Simulation summary

Crystal & Symmetry & System & Functional & Remark & Result \\
\hline
substitutional W on the Si site near the Si(001) surface covered with Si4O5N2 & - & mixed N/O coordination (1 N, 3 O), 1.4 Å inside a-Si4O5N2 from interface 2 & HISS & one site in one model; includes a wider rearrangement of the stack; its rebonding leaves an atom further out short of a bond; the same calculation in HSE06 missed its lab check & effective electron correlation energy, U_eff, of the defect in charge state 0 0.08 eV; effective electron correlation energy, U_eff, of the defect in charge state -1 0.78 eV \\
one Ta atom adsorbed on the Pt(111) slab with an applied equibiaxial tensile strain of 3% & - & - & PBEsol & - & shortest interatomic distance to Pt at the top of the lowest hopping barrier 2.33 angstrom; adatom height at the transition state of the easiest hop, relative to the clean surface's outermost atom 1.53 angstrom; QTAIM (Bader) charge at the saddle point of the lowest-barrier hop 1.36 e; Hirshfeld spin moment (absolute value) of the diffusing adatom at the top of the lowest hopping barrier 0.00 Bohr magnetons \\
Ge–F bond cleavage in Ge(OH)3-F by H3PO4 in aqueous solution & - & 1 M etchant, 3 more waters treated explicitly, associative channel & ωB97M-V/SMD//B3LYP-D4 & this method missed its lab check & Gibbs free energy barrier at 25 °C (largest rise from the reactants or any preceding minimum) 45.5 kJ/mol; log10(k_Eyring/s⁻¹) per bond at 25 °C with 1 mol/L etchant 4.8 \\
amorphous mixed oxide of indium, gallium and zinc in the atomic proportions 2:3:1 & - & O atom (neighbours Ga at 1.89 Å (which has 4 O), Zn at 2.11 Å (5 O), In at 2.19 Å (6 O), In at 2.43 Å (5 O)), melt-quench model no. 5, without defects, 1 eV smearing, energy calibration from the experimental ZnO peak position & r²SCAN with half a core hole & not checked against measurements; a learned potential made the glass & maximum cross-section σ_max of the 1st of 3 O K-edge absorption peaks 0.90 Mb; O K-edge XAS intensity at the top of peak 2 of 3 (as a cross section) 0.96 Mb; O K-edge NEXAFS cross section at the 3rd of 3 maxima 0.82 Mb \\
16.7 cation% Y-doped layered hexagonal AlN (buckling suppressed, dopants filling complete columns parallel to c) & - & no applied stress or strain, modeled with an Al40Y8N48 cell & r²SCAN+rVV10 & - & average Bader charge per Al atom 2.51 e; average Bader charge per Y atom 1.97 e; average Bader charge per N atom -2.42 e \\
W(110) (clean) & - & band of the Mo-Cl stretch of Cl bonded to Mo (one mode per cell) at the reacting site before the step MoO2Cl* → MoO2* + Cl* (earlier: MoO2Cl2 dissociates at its bond to Cl), cell area 1.1 nm² & rev-vdW-DF2 & not checked against measurements; other bonds also changed, which the equation doesn't show & surface-normal component of the infrared intensity per cell 30 km/mol \\
c-boron nitride & - & substitutional silicon impurity at the boron site complexed with a missing nitrogen atom, charge +1, spin 1/2, about Cs symmetry, nucleus: B with 3 N at 1.52 to 1.55 Å, with the most spin, mean of 2 alike & r²SCAN on HSE06 geometries & in a test radical the isotropic part was over 25% off the all-electron value & ¹¹B isotropic HFCC 145 MHz; dipolar hyperfine coupling T of ¹¹B (A∥ = a_iso + 2T) 21.9 MHz \\
reaction Ti(N(CH3)2)Cl* → Ti(N(CH3)2)* + Cl* on Si/Ti-terminated C54-TiSi2(131) (axes a < b < c) & - & - & harmonic transition-state theory on rev-vdW-DF2 & this method missed its lab check on barriers; the saddle has no imaginary mode on a rigid slab & log10 k_fwd (s⁻¹) at 200 °C -1.3; log10 k_fwd (s⁻¹) at 300 °C 1.1; log10 k_fwd (s⁻¹) at 400 °C 2.8; log10 of the site-normalized backward rate constant in s⁻¹ at unit coverages, 300 °C 9.9 \\
near-interface N vacancy in Si3N4/GaN(1-100) & - & interface 2, 4.4 Å into GaN, 4×Ga coordination & r2SCAN & one site in one model; shallow levels aren't counted & energetically favoured charge state with EF at the top of the GaN valence band 1 e; lowest-energy charge state with the Fermi level at the GaN CBM 0.00 e \\
one Zr atom on free-standing monolayer GaS with one S vacancy in the upper face & - & - & rev-vdW-DF2 on r²SCAN+rVV10 geometries & not checked against measurements; may not be converged; leaving the opening costs more; a lower state that displaces an atom of the sheet isn't counted & ΔE‡ for passage through the sheet from the most stable site 1.23 eV \\
Cu at the Σ = 9 (221)[1-10] symmetric tilt grain boundary in fcc Ir & - & solute coverage of 1.13 nm⁻² & r2SCAN & this method missed its lab check & minimum segregation energy over all sites, relative to the most stable bulk Ir site (negative if bound) -0.21 eV \\
IrAl3 & P63/mmc & Na3As-type structure, in tension along [10-10], other stresses relaxed & PBEsol & past the peak, where the crystal may have given way & true stress at 12.2% elongation 6.77 GPa \\
amorphous In-Ga-Zn oxide (In:Ga:Zn = 10:1:1) & - & In atom (neighbours O at 2.06, 2.09, 2.13, 2.16 and 2.23 Å; nearest metal In at 3.20 Å; 2.72 Å from the defect) at interstitial H (charge +1; as a hydroxyl; nearest metals In at 2.7 Å, In at 2.7 Å, In at 2.7 Å, In at 3.2 Å and In at 3.2 Å) & HSE06 on r²SCAN geometries & such values missed their lab check, which had only other elements; a learned potential made the glass; the structure isn't a minimum in HSE06; the sign means little, as η is near 1 & C_Q (e²qQ/h) of ¹¹⁵In -203 MHz; electric-field-gradient (EFG) asymmetry η 0.96 \\
the gas-phase dissociation Ni(OH)(dmamp)⁻ → Ni(OH)⁻ + dmamp & - & dmamp: 1-dimethylamino-2-methyl-2-propoxo & ωB97M-V//ωB97X-D3(BJ) & not checked against measurements; a ground state's spin is unsure & dissociation energy D_0 4.08 eV \\
α-quartz silica & P3221, no. 154 & substitutional fluorine impurity at the oxygen site complexed with a missing oxygen atom, spin-polarized, total moment 0 μB at charge state +3 and 1 μB at charge state +2, not the lowest-energy structure but a metastable one at charge state +3 & HSE06 & one charge is never the lowest (negative U); the pair isn't bound at some charges; an unsure charge correction & offset ΔQ of the potential energy curve minima for charge states +3 and +2 4.67 amu^½ Å; max. atomic displacement, +3/+2 0.72 angstrom \\
H2O adsorbed on Ru(0001) precovered with 2.9 PF3 per nm² & - & 1.02 nm² cell & RPBE//rev-vdW-DF2 & the same calculation in rev-vdW-DF2 missed its lab check on clean surfaces & E_ads (negative if bound) -0.28 eV; weakening of adsorption relative to the clean surface (positive if weaker) -0.11 eV \\
amorphous In-Zn oxide (In:Zn = 2:1) & - & O atom (bonded to 2 In and 2 Zn; to 1 In and 2 Zn without the defect; 3.02 Å from the defect) at interstitial H (charge -1; as a hydroxyl; nearest metals In at 2.2 Å, In at 2.5 Å, Zn at 2.5 Å, In at 2.9 Å and Zn at 3.2 Å) & r2SCAN & not checked against measurements; a learned potential made the glass; it may ionize in a larger cell; metals trap two of the electrons, and in HSE06 such forms are almost never as stable as charge +1; without the cell's charged background, about 0.2 eV higher per unit of positive charge; with the core hole its sign may differ & initial-state O 1s core-level shift (CLS) from the mean O binding energy in the defect-free film 0.30 eV; initial-state oxygen 1s core-electron binding energy minus that of the same atom without the defect 0.28 eV \\
the aqueous cleavage of the Ge-O bond of Ge(OH)3-OSiH3 (a cluster model of SiGe's oxide) by acid hydrolysis with H3O⁺ & - & no further explicit waters, etchant at 1 mol/L, associative path & ωB97M-V/SMD//B3LYP-D4 & this method missed its lab check; with so few waters the barrier may be far off & Gibbs free energy barrier at 25 °C (largest rise from the reactants or any preceding minimum) 52.1 kJ/mol; log10(k_Eyring/s⁻¹) per bond at 25 °C with 1 mol/L etchant 3.7; log10 k_Eyring (second order, per bond, k in L mol⁻¹ s⁻¹, dilute limit, 25 °C) 3.9 \\
hydroxylated alpha-phase Al2O3 (0001) with 15.3 × 10¹⁴ bridging OH groups per cm² & - & C atom (in a molecule with no bond to the surface; bonded to 2 H, O and C) of intact adsorbed BuOH, coverage 0.73 × 10¹⁴ cm⁻² & PBEsol ΔSCF on r²SCAN+rVV10 geometries & not checked against measurements & core-level C 1s binding-energy shift (relative to C bonded to 2 H, O and C in gaseous BuOH) -1.09 eV \\
a shorted capacitor of wurtzite Al0.67Sc0.33N (0001) between Pt(111) electrodes & - & 8 cation planes thick, ordered alloy with zigzag chains of the rarer cation, fcc Pt strained to fit the film, single domain, with 1/3 F added for each outermost cation at its top interface, polarized away from the top interface, at the interface that the polarization points toward & r²SCAN+rVV10 & not checked against measurements; an interface reacted & 2D density of Al(film)···Pt(electrode) close contacts 10.9 per nm²; minimum distance between Al in the film and Pt in the electrode 2.53 angstrom; avg. contact length, film Al to electrode Pt 2.71 angstrom; 2D density of Sc(film)···Pt(electrode) close contacts 14.5 per nm²; minimum distance between Sc in the film and Pt in the electrode 2.69 angstrom; avg. contact length, film Sc to electrode Pt 3.14 angstrom \\
Rh(111) (clean surface) & - & Ta atom (in Cl4Ta; bonded to 4 Cl, and to 3 Rh of the surface) of the adsorbed product of the step TaCl5 → TaCl4* + Cl*, coverage 1.01 × 10¹⁴ cm⁻² & r²SCAN ΔSCF on r²SCAN+rVV10 geometries & not checked against measurements; the product may have lower forms; less sure for a transition metal in a compound & work-function-corrected Ta 4f7/2 binding energy shift vs. Ta with 5 bonded Cl neighbours in TaCl5 vapour (Φ of the adsorbate-free surface added) -4.32 eV; initial-state Ta 4f7/2 binding energy shift (vs. Ta bound to 5 Cl in gaseous TaCl5, work function of the adsorbate-free surface added) -1.33 eV; final-state (FS) term of the Ta 4f7/2 CLS (ref. Ta bound to 5 Cl in TaCl5 gas, adsorbate-free surface WF added) -2.99 eV \\
amorphous ternary oxide containing gallium and zinc in a mole ratio of 1 to 2 & - & O atom (neighbours Zn at 1.93 Å (which has 4 O), Zn at 2.01 Å (4 O), Zn at 2.03 Å (4 O), Zn at 2.27 Å (4 O)), melt-quench model no. 1, without defects, 1 eV smearing, energy calibration from the experimental ZnO peak position & LAK with a full core hole on r²SCAN geometries & not checked against measurements; a learned potential made the glass & maximum cross-section σ_max of the 1st of 2 O K-edge absorption peaks 1.08 Mb; O K-edge XAS intensity at the top of peak 2 of 2 (as a cross section) 0.85 Mb \\
RuO4 adsorbed on Ge(100)-(2×1), with one OH and one H on each dimer, and every OH on the same side of the row & - & coverage 0.78 per nm², intact & rev-vdW-DF2//r²SCAN+rVV10 & not checked against measurements; the gap nearly closes, so it's sensitive to the cell and method; at best metastable, as a reacted form is lower in r2SCAN+rVV10 & adsorption energy E_ads (negative = exothermic) -0.71 eV \\
HZO & Pc, no. 7 & substitutional lanthanum impurity at the zirconium site complexed with a substitutional yttrium impurity at the zirconium site, chemically ordered alloy, most stable configuration at every charge state & r2SCAN & not checked against measurements & lowest eigenvalue of the elastic dipole tensor in charge state 0 (positive for lattice expansion) 13.4 eV; second-largest principal component of the elastic dipole tensor for charge state 0 (positive if the defect expands the lattice) 29.9 eV; largest principal value of the elastic dipole tensor in charge state 0 (positive for lattice expansion) 36.4 eV \\